Computed values

ordered ReSTe0.25Se0.75 (R3m) by HISS → energy of mixing from ReSTe and ReSSe in the F-43m structure 10.04 meV/atom